Simulation summary

reaction AlH3(N(CH3)3)* → AlH3* + N(CH3)3* on Al-terminated θ-CuAl2(001) precovered with 1.1 hfac per nm², 1.83 nm² cell, hfac: hexafluoroacetylacetonate by RPBE//rev-vdW-DF2 (remark: the saddle has no imaginary mode on a rigid slab; the clean surface's cell may differ in width) → ETS(covered) − ETS(clean), both relative to the gas phase 0.32 eV
Ru impurity at the coincidence-matched Ir(111)/Ta(110) (bcc) heterointerface, areal solute density 1/0.77 nm⁻², commensurate 6:5 surface cells, θ = 19.5°, ε(Ta) = 0.8%, -1.3% by PBEsol (remark: the same calculation in r2SCAN missed its lab check; an idealized interface, with no sites tried inside the Ta; the conductor would break within itself first) → free-surface minus interface segregation energy per solute atom (Rice-Wang, negative = embrittling), with the solute on the Ir fracture surface -0.12 eV